| Crystal | Space group | Theory | Result |
|---|---|---|---|
| B5 Ga1 Sb6 | Cm, monoclinic | r2SCAN | calculated density 6.017 g/cm^3; mean nearest-neighbor separation 2.300 angstrom; lattice parameter along the a axis 14.22 angstrom; cell length b 3.786 angstrom; c 9.108 angstrom; angle β between the conventional lattice vectors a and c 105.9 ° |
| Al1 Ga1 In2 O6 | Cm, monoclinic | PBEsol | calculated density 6.248 g/cm^3; mean nearest-neighbor separation 1.947 angstrom; lattice parameter along the a axis 11.23 angstrom; cell length b 3.101 angstrom; c 6.653 angstrom; angle β between the conventional lattice vectors a and c 104.3 ° |
| CoNiAlIn | I4/mmm | PBEsol | calculated density 8.128 g/cm^3; mean nearest-neighbor separation 2.574 angstrom; lattice parameter along the a axis 4.239 angstrom; c 11.80 angstrom; avg. distance from In to its 8 NNs 2.582 angstrom; avg. distance from Al to its 8 NNs 2.582 angstrom |
| As1 Nb3 P3 Ta1 | Cm, monoclinic | r2SCAN | calculated density 7.997 g/cm^3; mean nearest-neighbor separation 2.545 angstrom; lattice parameter along the a axis 12.00 angstrom; cell length b 3.353 angstrom; c 6.751 angstrom; angle β between the conventional lattice vectors a and c 106.3 ° |
| K4Br3Cl | Pm-3m | PBEsol | calculated density 2.630 g/cm^3; mean nearest-neighbor separation 3.242 angstrom; lattice parameter along the a axis 6.483 angstrom; avg. distance from Cl to its 6 NNs 3.242 angstrom; avg. distance from Br to its 6 NNs 3.242 angstrom |
| WSiC2 | P-4m2 | PBEsol | calculated density 8.361 g/cm^3; mean nearest-neighbor separation 1.941 angstrom; avg. distance from Si to its 4 NNs 1.910 angstrom; avg. distance from W to its 4 NNs 2.031 angstrom |
| Ni5Cu | Cm | PBE | calculated density 8.919 g/cm^3; mean nearest-neighbor separation 2.482 angstrom; lattice parameter along the a axis 9.270 angstrom; cell length b 2.494 angstrom; c 5.972 angstrom; angle β between the conventional lattice vectors a and c 105.7 ° |
| Hf1 N7 Ta2 Zr4 | C2/m, monoclinic | PBE | calculated density 10.23 g/cm^3; mean nearest-neighbor separation 2.240 angstrom; lattice parameter along the a axis 10.62 angstrom; cell length b 3.207 angstrom; c 9.618 angstrom; angle β between the conventional lattice vectors a and c 95.74 ° |
| Ba1 Ga1 In2 Na1 P4 | P4̄2m, tetragonal | PBE | calculated density 3.762 g/cm^3; mean nearest-neighbor separation 2.646 angstrom; lattice parameter along the a axis 6.504 angstrom; c 6.090 angstrom; avg. distance from In to its 4 NNs 2.780 angstrom; avg. distance from Ga to its 4 NNs 2.546 angstrom |
| F3 Lu2 N3 Y2 | Pm, monoclinic | PBE | calculated density 7.130 g/cm^3; mean nearest-neighbor separation 2.229 angstrom; lattice parameter along the a axis 5.912 angstrom; cell length b 3.588 angstrom; c 6.884 angstrom; angle β between the conventional lattice vectors a and c 91.79 ° |
| Co2 Ge4 Pd1 Pt1 | Pm, monoclinic | PBE | calculated density 9.865 g/cm^3; mean nearest-neighbor separation 2.398 angstrom; lattice parameter along the a axis 5.444 angstrom; cell length b 3.574 angstrom; c 6.141 angstrom; angle β between the conventional lattice vectors a and c 90.47 ° |
| B4 Co1 Cr4 Fe1 | P4/m, tetragonal | PBE | calculated density 6.936 g/cm^3; mean nearest-neighbor separation 2.025 angstrom; lattice parameter along the a axis 5.427 angstrom; c 2.975 angstrom; avg. distance from Cr to its 6 NNs 2.191 angstrom |
| Bi4AsTeSe3Br | Cm | PBE+D3(BJ) | calculated density 7.619 g/cm^3; mean nearest-neighbor separation 2.886 angstrom; lattice parameter along the a axis 19.34 angstrom; cell length b 4.185 angstrom; c 7.340 angstrom; angle β between the conventional lattice vectors a and c 96.26 ° |
| TiBiRu2O6 | R3 | PBEsol | calculated density 7.987 g/cm^3; mean nearest-neighbor separation 2.008 angstrom; lattice parameter along the a axis 5.137 angstrom; c 15.14 angstrom; avg. distance from Ru to its 6 NNs 2.079 angstrom |
| Mo2 Nb1 Se8 Ta1 | Pmm2, orthorhombic | rev-vdW-DF2 | calculated density 7.146 g/cm^3; mean nearest-neighbor separation 2.570 angstrom; lattice parameter along the a axis 3.374 angstrom; cell length b 12.91 angstrom; c 5.854 angstrom; avg. distance from Mo to its 6 NNs 2.554 angstrom |
| B2SbAs | P-4m2 | PBE | calculated density 5.616 g/cm^3; mean nearest-neighbor separation 2.160 angstrom; avg. distance from As to its 4 NNs 2.131 angstrom; avg. distance from Sb to its 4 NNs 2.250 angstrom |